formula	system	functional	remark	As 3d BE(defective) − BE(pristine), initial state only, 3-atom mean for the lower-valued of 2 kinds of site at 2.8 Å from the defect centre [eV]	initial-state As 3d core-level shift (CLS, binding-energy scale) from pristine bulk for one atom in the shell 2.8 Å from the defect center, higher in value of the shell's 2 site classes [eV]	mean initial-state As 3d binding energy shift of 4 atoms at 4.7 Å from the defect centre, relative to the pristine crystal [eV]
zinc-blende gallium arsenide	bismuth substitutional on gallium, charge state 0	r2SCAN meta-GGA	such values missed their lab check; one k-point can split like atoms by about 0.3 eV	-0.17	-0.07	0.05